DFT results

Compound	System	Method	Remark	kB T² d ln k_des/dT for molecular desorption at 250 °C [eV]	Decadic logarithm of the molecular desorption rate constant in s⁻¹ at 150 °C	Decadic logarithm of the molecular desorption rate constant in s⁻¹ at 250 °C	Decadic logarithm of the molecular desorption rate constant in s⁻¹ at 350 °C
amorphous Si3N4 with 4.3×10¹⁴ cm⁻² NH2 and 4.3×10¹⁴ cm⁻² NH	bis(ethylcyclopentadienyl)ruthenium adsorbed on a full inhibitor layer of butanal (bound by butanal → C4H8O*; 0.9 per nm²), 1.16 nm² cell	transition-state theory on ωB97M-V//r²SCAN+rVV10	not checked against measurements; one patch of a glass that a learned potential made; the slab has a lower form; with estimated vibrations	1.09	5.2	7.7	9.4
bare TiN(100)	(benzene)(1,3-cyclohexadiene)ruthenium adsorbed on a full inhibitor layer of aniline (bound by aniline → C6H6N* + ½ H2; 4.5 per nm²), less one molecule per cell,, 1.78 nm² cell	transition-state theory on optB88-vdW//r²SCAN+rVV10	not checked against measurements; its electronic state is in doubt; with estimated vibrations	0.75	9.0	10.7	11.9